Computed values

a-Al2O3 with an OH site density of 7.2 sites/nm², reaction O-H* + GaCl3 → O-GaCl2* + HCl at a full inhibitor layer of aniline (bound by aniline + OH* → C6H6N* + H2O; 4.5 per nm²), less one molecule per cell,, in-plane cell area 1.11 nm², pressure of the gas 10 Pa by transition-state theory on optB88-vdW//r2SCAN+rVV10 (remark: not checked against measurements; one patch of a glass that a learned potential made; the slab has a lower form; with estimated vibrations) => log₁₀ of the net reaction rate per surface site (s⁻¹) at 150 °C, side reactions ignored 1.6, log₁₀ of the net reaction rate per surface site (s⁻¹) at 250 °C, side reactions ignored 1.8, log₁₀ of the net reaction rate per surface site (s⁻¹) at 350 °C, side reactions ignored 1.3
clean c-TaN(100), distorted, reaction Hf(NMe2)4 → Hf(NMe2)3* + NMe2* (Hf(NMe2)4 = tetrakis(dimethylamido)hafnium) at a full inhibitor layer of 3-hexyne (bound by hexyne → C6H9* + ½ H2; 3.2 per nm²), less one molecule per cell,, 1.54 nm² of surface per supercell by r2SCAN+rVV10 (remark: not checked against measurements; its electronic state is in doubt; the ideal slab's distortion is peculiar to this cell) => ΔEr for forming the adsorbed products from the non-interacting reactants -0.18 eV
a-SiO2 with an OH site density of 4.1 sites/nm², reaction O-H* + GaMe3 → O-GaMe2* + CH4 (GaMe3 = trimethylgallium) at a full inhibitor layer of (dimethylamino)trimethylsilane (bound by SiMe3(NMe2) + H* → SiC3H9* + C2H7N; 2.8 per nm²), in-plane cell area 1.45 nm², pressure of the gas 10 Pa by transition-state theory on rev-vdW-DF2//r2SCAN+rVV10 (remark: not checked against measurements; one patch of a glass that a learned potential made; the slab has a lower form; with estimated vibrations) => activation energy for reaction out of the adsorbed state from the Arrhenius equation at 250 °C 1.53 eV, log10[k(250 °C)/s⁻¹] for the adsorbed precursor state reacting -5.8, log10 kr (reverse reaction, kr in s⁻¹) at 250 °C -5.7, log10 of the reaction probability at 250 °C -19.1
clean (110) facet of W, MoCl5 adsorbed on a full inhibitor layer of CF3C2H4SH (bound by CF3C2H4SH → C3H4SF3* + ½ H2; 6.1 per nm²), less one molecule per cell,, in-plane cell area 1.48 nm², pressure of the gas 10 Pa by transition-state theory on r2SCAN+rVV10 (remark: not checked against measurements; it binds more strongly between the inhibitors; the reference layer relaxed to a lower form; with estimated vibrations) => log10 θeq of the intact molecule at 400 °C, neglecting reactions -9.6